Calculations on Te on P's site next to a vacancy of P in zinc-blende GaP [F-43m] (charge +1, spin 1/2, about C1 symmetry, nucleus: P with 4 Ga at 2.33 to 2.37 Å, 2.37 Å from the atom with the most spin) with PBEsol on HSE06 geometries (remark: this charge is never the stable one; the isotropic part lacks core polarization; in a test radical the isotropic part was over 25% off the all-electron value) yield an isotropic hfcc a(³¹P) of 93.1 MHz and a dipolar ³¹P hyperfine coupling T (A∥ = A_iso + 2T) of 17.2 MHz. Calculations on a vacancy–nitrogen defect pair (Va_In–N_P) in indium phosphide (charge -2, spin 1/2, about Cs symmetry, nucleus: P with 4 In at 2.56 to 2.58 Å, 4.04 Å from the atom with the most spin) with DFT-HSE06 (remark: the isotropic part lacks core polarization) yield an isotropic hfcc a(³¹P) of 33.1 MHz and a dipolar ³¹P hyperfine coupling T (A∥ = A_iso + 2T) of 14.5 MHz. With DD-PBE0 on HSE06 geometries, we obtain for a titanium–phosphorus defect pair (Ti_Si–P_Si) in 4H-silicon carbide (4H polytype, charge 0, spin 1/2, on the quasi-cubic site of Si and the quasi-cubic site of Si, about C1 symmetry, nucleus: P with 4 C at 1.75 to 1.83 Å, part of the defect, 3.16 Å from the atom with the most spin) (remark: the isotropic part lacks core polarization) an isotropic hfcc a(³¹P) of 166 MHz and a dipolar ³¹P hyperfine coupling T (A∥ = A_iso + 2T) of 5.22 MHz.